Task: estimate the GGA-PBEsol result for RbCoF6 [R-3m] (remark: without LO-TO splitting).
Answer: highest zone-center phonon 658 cm⁻¹

Task: estimate the BLYP result for hcp Sr [P63/mmc].
Answer: density of states within about 0.2 eV of the Fermi level 1.233 states/eV per atom and mean Fermi velocity 1.766 10⁵ m/s

Task: estimate the PBEsol+D3(BJ) result for KHI2 [I4/mcm].
Answer: volume 30.5 Å³ per atom

Q: What does HISS give for In2SbTe [P4/mmm] (remark: without LO-TO splitting)?
A: The highest zone-center phonon is 139 cm⁻¹.